First-principles data

At the WC level, HfTi3S4O4 (Cmmm) (remark: doubtful: the cell and its end members may not have kept one structure) shows an enthalpy of mixing ΔH<sub>mix</sub> from the Cmmm end members HfTi<sub>3</sub>O<sub>8</sub> and HfTi<sub>3</sub>S<sub>8</sub> of 124.4 meV per atom.
At the SevenNet-l3i5 (machine-learned potential) level, HfTi3S2O6 (C2/m) (remark: doubtful: the cell and its end members may not have kept one structure) shows an enthalpy of mixing ΔH<sub>mix</sub> from the Cmmm end members HfTi<sub>3</sub>O<sub>8</sub> and HfTi<sub>3</sub>S<sub>8</sub> of 176.8 meV per atom.